Task: estimate the PBEsol result for the point defect O_{i}[0] in Ca3CuRhO6 [No. 15] (simulation box of 44 atoms).
Answer: largest displacement of a host atom 0.426 angstrom

Task: estimate the r2SCAN result for a neutral Hf vacancy (site 1 of 2) in Hf3ZrO8 [I-42m] (24-atom cell).
Answer: largest displacement of a host atom 0.232 angstrom

Task: estimate the r2SCAN result for the point defect C_{i}[0] in VCr3 [No. 63] (simulation box of 32 atoms).
Answer: largest displacement of a host atom 0.328 angstrom

Q: What does r2SCAN give for the point defect N_{i}[0] in SrPdRhGe2 [No. 129] (simulation box of 30 atoms)?
A: The largest displacement of a host atom is 0.269 angstrom.

Q: What does r2SCAN give for a neutral N interstitial in Ta2Al [I41/amd] (24-atom cell)?
A: The largest displacement of a host atom is 0.077 angstrom.

Q: What does PBEsol give for a neutral H interstitial in MoZnInF6 [P312] (27-atom cell)?
A: The largest displacement of a host atom is 1.538 angstrom.

Q: What does r2SCAN give for the point defect Sn_{i}[0] in SnSiO3 [No. 148] (simulation box of 30 atoms)?
A: The largest displacement of a host atom is 1.981 angstrom.

Q: What does PBEsol give for the point defect Zn_{i}[0] in MgZn5SeTe5 [No. 156] (simulation box of 36 atoms)?
A: The largest displacement of a host atom is 0.196 angstrom.

Task: estimate the r2SCAN result for the point defect Cl_{i}[0] in Fr2MoOCl5 [No. 107] (simulation box of 36 atoms).
Answer: largest displacement of a host atom 0.484 angstrom

Q: What does r2SCAN give for the point defect B_{i}[0] in Cu2In [No. 227] (simulation box of 24 atoms)?
A: The largest displacement of a host atom is 0.569 angstrom.

Q: What does r²SCAN+rVV10 give for the point defect Ge_{Sn}[0] (2-fold site) in Sn2Ge2STe3 [No. 6] (simulation box of 32 atoms)?
A: The largest displacement of a host atom is 0.152 angstrom.

Task: estimate the r²SCAN+D3(BJ) result for the point defect Li_{i}[0] in TaSn2SSe5 [No. 8] (simulation box of 27 atoms).
Answer: largest displacement of a host atom 0.188 angstrom

Q: What does r2SCAN give for the point defect H_{i}[0] in ZrIn3 [No. 139] (simulation box of 36 atoms)?
A: The largest displacement of a host atom is 0.100 angstrom.

Task: estimate the r2SCAN result for the point defect Te_{i}[0] in Li2PdTeO6 [No. 146] (simulation box of 40 atoms).
Answer: largest displacement of a host atom 1.878 angstrom

Q: What does r²SCAN+D3(BJ) give for the point defect Cu_{i}[0] in NbCl2BrI [No. 71] (simulation box of 30 atoms)?
A: The largest displacement of a host atom is 0.126 angstrom.

Q: What does r2SCAN give for the point defect H_{i}[0] in ScZnIn2 [No. 63] (simulation box of 32 atoms)?
A: The largest displacement of a host atom is 0.292 angstrom.

Q: What does PBEsol give for the point defect Cu_{i}[0] in Y3RuO6 [No. 148] (simulation box of 40 atoms)?
A: The largest displacement of a host atom is 0.227 angstrom.

Q: What does r2SCAN give for a neutral Cu interstitial in InAl7P5As3 [Cm] (32-atom cell)?
A: The largest displacement of a host atom is 0.080 angstrom.

Task: estimate the r2SCAN result for a neutral Ba interstitial in BaRhBiO6 [P312] (27-atom cell).
Answer: largest displacement of a host atom 0.425 angstrom

Q: What does r2SCAN give for a neutral Ag interstitial in LaAgGa2Al [I-4m2] (25-atom cell)?
A: The largest displacement of a host atom is 0.746 angstrom.

Q: What does r2SCAN give for the point defect O_{i}[0] in HfTa5Mo6 [No. 71] (simulation box of 24 atoms)?
A: The largest displacement of a host atom is 0.308 angstrom.

Q: What does r2SCAN give for a neutral Ga interstitial in SrCa2Zn2Ga2 [R-3m] (28-atom cell)?
A: The largest displacement of a host atom is 2.741 angstrom.

Task: estimate the r2SCAN result for a neutral O vacancy (site 2 of 5) in ZnFePO5 [P-1] (32-atom cell).
Answer: largest displacement of a host atom 0.722 angstrom

Q: What does r2SCAN give for a neutral Cu-on-Te antisite (6-fold site) in CaLaCuTe3 [Cmcm] (36-atom cell)?
A: The largest displacement of a host atom is 0.222 angstrom.